GaN:Ca,Sn (8.33 and 8.33 cat%, respectively), layered hexagonal structure with the layers fixed flat (fully relaxed, single Ga40Ca4Sn4N48 SQS) was studied in r²SCAN (remark: not checked against measurements), where its energy relative to the wurtzite phase equals 397.1 meV per formula unit. layered hexagonal (held flat) Al0.75Sc0.25N with C on 2.08% of the anion sites and O on 2.08% of the anion sites (stress-free, one quasi-random Al36Sc12CN46O cell) was studied in PBEsol (remark: not checked against measurements), where its energy relative to the wurtzite phase equals 77.1 meV per formula unit. Al0.75Sc0.25N:Mg,Hf (2.08 and 2.08 cat%, respectively), layered hexagonal structure with the layers fixed flat (fully relaxed, single Al34Sc12HfMgN48 SQS) was studied in PBEsol (remark: not checked against measurements), where its energy relative to the wurtzite phase equals 65.4 meV per formula unit. layered hexagonal (held flat) AlN with Li on 12.5% of the cation sites and Ta on 12.5% of the cation sites (stress-free, one quasi-random Al36Li6Ta6N48 cell) was studied in r²SCAN (remark: not checked against measurements), where its energy relative to the wurtzite phase equals 51.1 meV per formula unit. zinc blende ZnO with Ga on 4.17% of the cation sites and compensating vacancies on 2.08% of the cation sites (stress-free, one quasi-random Zn45Ga2O48 cell) was studied in HSE06 on r²SCAN+rVV10 geometries (remark: not checked against measurements), where its energy relative to the wurtzite phase equals 24.3 meV per formula unit. Within HSE06 on r²SCAN+rVV10 geometries, ZnO:Li,Sc (8.33 and 8.33 cat%, respectively), layered hexagonal structure with the layers fixed flat (fully relaxed, single Zn40Li4Sc4O48 SQS) (remark: not checked against measurements) is found to have an energy relative to the wurtzite phase of 65.9 meV per formula unit. Within PBEsol, GaN:Zn,Mo (25 and 8.33 cat%, respectively), layered hexagonal structure with the layers fixed flat (fully relaxed, single Ga32Zn12Mo4N48 SQS) (remark: not checked against measurements; an electronic state is unsure; a structure has almost no gap, so the k-mesh may be too coarse; a structure wasn't relaxed in its final electronic state) is found to have an energy relative to the wurtzite phase of 310.0 meV per formula unit. Within r²SCAN, h-BN-like BeO with 8.33% Mg substitution on the cation sublattice, layers constrained to be planar (fully relaxed, single Be44Mg4O48 SQS) (remark: not checked against measurements) is found to have an energy relative to the wurtzite phase of 252.1 meV per formula unit. Within PBEsol, Hf/C co-doped Al0.75Sc0.25N (4.17% Hf on metal sites, 4.17% C on anion sites) constrained to the flat-layered hexagonal geometry (fully relaxed, single Al34Sc12Hf2C2N46 SQS) (remark: not checked against measurements) is found to have an energy relative to the wurtzite phase of 67.1 meV per formula unit. layered hexagonal (held flat) AlN with Mg on 25% of the cation sites and Zr on 25% of the cation sites, with the dopants filling whole columns along c (no external stress, supercell composition Al24Mg12Zr12N48) was studied in r²SCAN+rVV10 (remark: not checked against measurements), where its energy relative to the wurtzite phase equals 65.9 meV per formula unit. AlN:In,Y (8.33 and 8.33 cat%, respectively), layered hexagonal structure with the layers fixed flat (fully relaxed, single Al40In4Y4N48 SQS) was studied in HSE06 on r²SCAN+rVV10 geometries (remark: not checked against measurements), where its energy relative to the wurtzite phase equals 260.5 meV per formula unit. GaN:Ca,Sn (25 and 25 cat%, respectively), layered hexagonal structure with the layers fixed flat (fully relaxed, single Ga24Ca12Sn12N48 SQS) was studied in r²SCAN (remark: not checked against measurements), where its energy relative to the wurtzite phase equals 241.1 meV per formula unit. cubic zinc blende ZnO with Se replacing 8.33% of the anions (no external stress, supercell composition Zn48O44Se4) was studied in PBEsol (remark: not checked against measurements), where its energy relative to the wurtzite phase equals 18.2 meV per formula unit. Within LDA, sphalerite-type Zn0.67Mg0.33O with Ca occupying 16.7% of the cation sublattice (fully relaxed, single Zn24Mg16Ca8O48 SQS) (remark: not checked against measurements) is found to have an energy relative to the wurtzite phase of 40.0 meV per formula unit. Within r²SCAN+rVV10, sphalerite-type BeO with Mg occupying 50% of the cation sublattice (fully relaxed, single Be24Mg24O48 SQS) (remark: not checked against measurements) is found to have an energy relative to the wurtzite phase of 75.3 meV per formula unit.